Relaxed structures from a DFT study of C on Al's site next to Ga on Al's site in Al2O3 (R-3c)

They can include metastable forms, forms that only their symmetry keeps from distorting, and reference structures, such as a clean host or a free molecule. Many lattices were held, and may come from another functional. Learned potentials proposed many of the starting structures, and made any amorphous part.

A supercell with the defect (30 Al, 1 C, 1 Ga and 48 O atoms, charge +2, net moment 1 μB), relaxed in r2SCAN:
80
Lattice="4.7596 8.2438 0 9.5191 0 0 4.7596 -2.7479 -8.6642" pbc="T T T"
Al 9.544 0.012 -8.425
Al 16.651 4.075 -8.406
Al 11.87 4.158 -8.416
O 10.513 -1.347 -7.565
O 5.401 -1.145 -7.592
O 7.85 -0.133 -7.578
O 12.971 -0.023 -7.581
C 14.273 -0.018 -7.583
O 10.279 1.487 -7.573
O 8.053 2.71 -7.568
O 10.224 4.032 -7.573
O 17.376 5.633 -7.587
O 12.567 5.671 -7.566
O 14.92 1.097 -7.525
O 12.82 2.764 -7.548
O 15.01 3.945 -7.54
Al 14.277 5.493 -6.754
Al 7.205 1.33 -6.684
Al 11.895 1.448 -6.681
Al 9.457 5.453 -6.687
Al 9.519 2.747 -6.251
Al 11.862 -1.459 -6.168
Al 7.239 -1.375 -6.178
Al 14.226 2.83 -6.187
O 11.228 0.109 -5.468
O 6.385 2.585 -5.461
O 10.952 5.539 -5.464
O 4.009 -1.482 -5.405
O 8.854 -1.46 -5.397
O 6.431 0.073 -5.384
O 8.609 1.356 -5.415
O 13.376 1.394 -5.403
O 11.169 2.647 -5.409
O 8.774 4.229 -5.423
O 13.511 4.291 -5.416
O 15.716 5.44 -5.41
Al 9.587 0.031 -4.582
Al 7.138 4.078 -4.567
Al 11.867 4.151 -4.568
Al 4.758 -0.001 -4.524
Al 7.14 1.369 -4.073
Al 11.916 1.404 -4.055
Al 9.498 5.493 -4.064
Al 14.279 5.489 -4.074
O 10.256 1.241 -3.282
O 7.862 2.848 -3.293
O 12.669 2.885 -3.283
O 5.678 4.102 -3.253
O 10.452 4.138 -3.284
O 7.842 5.398 -3.277
O 12.625 5.404 -3.255
O 15.028 6.98 -3.257
O 3.299 0.017 -3.242
O 8.051 -0.001 -3.213
O 5.501 1.251 -3.233
O 10.232 6.97 -3.224
Al 4.767 2.743 -2.404
Al 9.544 2.762 -2.355
Al 11.884 6.841 -2.376
Al 7.152 6.865 -2.412
Al 9.566 -0.082 -1.956
Al 7.113 4.118 -1.953
Al 4.757 0.011 -1.924
Al 11.924 4.096 -1.947
O 8.664 1.367 -1.291
O 11.04 2.705 -1.225
O 8.732 3.989 -1.226
O 6.381 -0.171 -1.058
O 4.073 1.494 -1.073
O 4.059 3.996 -1.08
O 6.41 5.627 -1.083
O 11.209 5.554 -1.052
O 13.351 6.848 -1.076
O 8.537 6.95 -1.084
O 1.614 -0.068 -1.029
O 6.258 2.735 -1.044
Ga 9.436 5.445 -0.381
Al 7.115 1.3 -0.283
Al 2.402 1.454 -0.331
Al 4.767 5.488 -0.249

A supercell with the defect (30 Al, 1 C, 1 Ga and 48 O atoms, charge +2, net moment 1 μB), relaxed in HSE06:
80
Lattice="4.7596 8.2438 0 9.5191 0 0 4.7596 -2.7479 -8.6642" pbc="T T T"
Al 9.537 0.016 -8.424
Al 16.648 4.067 -8.406
Al 11.869 4.16 -8.416
O 10.505 -1.346 -7.56
O 5.389 -1.139 -7.6
O 7.847 -0.133 -7.579
O 12.972 -0.021 -7.58
C 14.268 -0.015 -7.58
O 10.279 1.487 -7.573
O 8.052 2.706 -7.567
O 12.821 2.765 -7.552
O 10.222 4.033 -7.574
O 17.371 5.635 -7.589
O 12.567 5.672 -7.568
O 14.913 1.092 -7.515
O 15.009 3.943 -7.542
Al 14.275 5.489 -6.754
Al 7.203 1.328 -6.68
Al 11.896 1.451 -6.681
Al 9.455 5.454 -6.689
Al 9.518 2.746 -6.251
Al 11.86 -1.459 -6.158
Al 7.242 -1.375 -6.177
Al 14.227 2.827 -6.189
O 11.227 0.111 -5.467
O 6.386 2.583 -5.458
O 10.951 5.541 -5.468
O 4.009 -1.481 -5.407
O 8.856 -1.462 -5.398
O 6.434 0.071 -5.382
O 8.609 1.356 -5.413
O 13.375 1.396 -5.402
O 11.169 2.648 -5.41
O 8.774 4.229 -5.424
O 13.512 4.29 -5.418
O 15.715 5.436 -5.41
Al 9.584 0.033 -4.584
Al 7.14 4.076 -4.566
Al 11.87 4.152 -4.571
Al 4.76 0.002 -4.527
Al 7.145 1.364 -4.066
Al 11.917 1.407 -4.052
Al 9.499 5.497 -4.066
Al 14.281 5.485 -4.075
O 10.256 1.243 -3.278
O 7.868 2.842 -3.285
O 12.672 2.887 -3.286
O 5.684 4.1 -3.251
O 10.457 4.145 -3.291
O 7.844 5.396 -3.284
O 12.628 5.404 -3.256
O 15.034 6.976 -3.261
O 3.3 0.017 -3.243
O 8.059 0.006 -3.197
O 5.502 1.25 -3.232
O 10.233 6.972 -3.226
Al 4.768 2.742 -2.407
Al 9.559 2.786 -2.364
Al 11.886 6.843 -2.381
Al 7.159 6.859 -2.417
Al 9.572 -0.103 -1.968
Al 4.755 0.011 -1.925
Al 7.119 4.114 -1.947
Al 11.931 4.095 -1.946
O 8.654 1.349 -1.285
O 11.037 2.714 -1.227
O 8.734 3.989 -1.226
O 6.377 -0.174 -1.057
O 4.072 1.495 -1.074
O 4.063 3.996 -1.08
O 6.412 5.628 -1.084
O 11.206 5.555 -1.054
O 13.352 6.843 -1.075
O 8.537 6.948 -1.087
O 1.61 -0.066 -1.03
O 6.258 2.729 -1.041
Ga 9.431 5.442 -0.397
Al 7.082 1.291 -0.265
Al 2.398 1.46 -0.34
Al 4.769 5.487 -0.249

A supercell with the defect (30 Al, 1 C, 1 Ga and 48 O atoms, charge +2, net moment 1 μB), relaxed in PBEsol:
80
Lattice="4.7596 8.2438 0 9.5191 0 0 4.7596 -2.7479 -8.6642" pbc="T T T"
Al 9.554 0.007 -8.418
Al 11.866 4.15 -8.413
Al 16.657 4.088 -8.41
O 10.524 -1.348 -7.571
O 5.42 -1.143 -7.581
O 7.853 -0.135 -7.582
O 12.979 -0.02 -7.573
C 14.283 -0.017 -7.581
O 10.28 1.489 -7.575
O 8.055 2.713 -7.572
O 12.824 2.762 -7.551
O 10.223 4.03 -7.571
O 17.379 5.631 -7.58
O 12.561 5.668 -7.568
O 14.93 1.104 -7.541
O 15.01 3.946 -7.545
Al 14.279 5.499 -6.761
Al 7.203 1.333 -6.688
Al 11.896 1.441 -6.686
Al 9.457 5.454 -6.688
Al 11.859 -1.461 -6.175
Al 7.231 -1.373 -6.173
Al 9.518 2.743 -6.248
Al 14.227 2.826 -6.187
O 11.224 0.109 -5.464
O 6.385 2.581 -5.463
O 10.948 5.536 -5.46
O 4.006 -1.485 -5.402
O 8.86 -1.475 -5.417
O 6.42 0.076 -5.395
O 8.607 1.356 -5.417
O 13.375 1.394 -5.401
O 11.17 2.643 -5.408
O 8.777 4.227 -5.415
O 13.506 4.285 -5.413
O 15.715 5.432 -5.41
Al 9.564 0.017 -4.573
Al 7.134 4.069 -4.575
Al 11.86 4.149 -4.574
Al 4.756 -0.003 -4.527
Al 7.15 1.352 -4.063
Al 11.905 1.39 -4.062
Al 9.497 5.487 -4.056
Al 14.28 5.49 -4.075
O 8.059 -0.037 -3.27
O 10.253 1.244 -3.28
O 7.855 2.85 -3.288
O 12.656 2.872 -3.268
O 5.672 4.099 -3.255
O 10.448 4.128 -3.272
O 7.838 5.397 -3.268
O 12.621 5.395 -3.259
O 15.022 6.98 -3.255
O 3.3 0.017 -3.24
O 5.501 1.249 -3.232
O 10.229 6.968 -3.223
Al 4.771 2.737 -2.397
Al 7.136 6.88 -2.409
Al 11.895 6.86 -2.399
Al 9.519 2.73 -2.347
Al 7.103 4.121 -1.955
Al 11.933 4.127 -1.954
Al 4.764 0.011 -1.923
Al 9.527 -0.037 -1.945
O 8.715 1.413 -1.237
O 11.062 2.708 -1.232
O 8.749 4.02 -1.232
O 6.392 -0.165 -1.065
O 4.076 1.495 -1.068
O 4.061 3.997 -1.081
O 6.412 5.627 -1.079
O 13.348 6.852 -1.079
O 8.535 6.957 -1.078
O 1.614 -0.07 -1.034
O 6.263 2.741 -1.042
O 11.209 5.561 -1.048
Ga 9.446 5.475 -0.377
Al 7.175 1.31 -0.312
Al 2.411 1.431 -0.307
Al 4.762 5.492 -0.25

A supercell with the defect (30 Al, 1 C, 1 Ga and 48 O atoms, charge +2, net moment 1 μB), relaxed in RPBE:
80
Lattice="4.7596 8.2438 0 9.5191 0 0 4.7596 -2.7479 -8.6642" pbc="T T T"
Al 9.553 0.007 -8.417
Al 16.658 4.089 -8.408
Al 11.866 4.151 -8.412
O 10.52 -1.348 -7.57
O 5.418 -1.15 -7.593
O 7.854 -0.131 -7.582
O 12.973 -0.02 -7.581
C 14.281 -0.019 -7.588
O 14.932 1.104 -7.55
O 10.283 1.485 -7.574
O 8.05 2.712 -7.571
O 10.225 4.034 -7.571
O 17.381 5.628 -7.58
O 12.564 5.666 -7.567
O 12.816 2.764 -7.546
O 15.014 3.952 -7.541
Al 14.28 5.499 -6.762
Al 7.203 1.334 -6.688
Al 11.895 1.441 -6.684
Al 9.458 5.453 -6.688
Al 11.859 -1.462 -6.174
Al 7.233 -1.374 -6.172
Al 9.518 2.743 -6.248
Al 14.226 2.83 -6.187
O 11.223 0.106 -5.465
O 6.381 2.584 -5.464
O 10.951 5.537 -5.46
O 4.005 -1.481 -5.403
O 8.859 -1.469 -5.416
O 6.419 0.071 -5.394
O 8.611 1.355 -5.418
O 13.379 1.395 -5.402
O 11.167 2.648 -5.406
O 8.774 4.224 -5.416
O 13.503 4.284 -5.412
O 15.719 5.432 -5.409
Al 9.567 0.019 -4.572
Al 7.134 4.068 -4.574
Al 11.858 4.15 -4.573
Al 4.756 -0.003 -4.527
Al 7.149 1.353 -4.065
Al 11.906 1.392 -4.061
Al 9.495 5.487 -4.056
Al 14.28 5.49 -4.075
O 8.054 -0.035 -3.266
O 10.255 1.248 -3.28
O 7.858 2.846 -3.291
O 12.659 2.869 -3.268
O 5.669 4.099 -3.255
O 10.443 4.128 -3.271
O 7.84 5.402 -3.268
O 12.623 5.399 -3.259
O 15.025 6.978 -3.254
O 3.296 0.019 -3.241
O 5.503 1.252 -3.232
O 10.231 6.964 -3.222
Al 4.773 2.737 -2.396
Al 7.138 6.88 -2.408
Al 11.895 6.859 -2.396
Al 9.518 2.73 -2.348
Al 7.104 4.122 -1.955
Al 11.935 4.125 -1.954
Al 4.765 0.012 -1.923
Al 9.531 -0.042 -1.944
O 8.712 1.407 -1.238
O 11.063 2.708 -1.229
O 8.741 4.005 -1.226
O 6.39 -0.161 -1.063
O 4.074 1.492 -1.067
O 4.06 4 -1.081
O 6.411 5.624 -1.078
O 13.353 6.852 -1.077
O 8.536 6.962 -1.078
O 1.611 -0.066 -1.032
O 6.267 2.741 -1.041
O 11.216 5.556 -1.048
Ga 9.446 5.466 -0.379
Al 7.172 1.311 -0.307
Al 2.411 1.431 -0.306
Al 4.764 5.492 -0.25
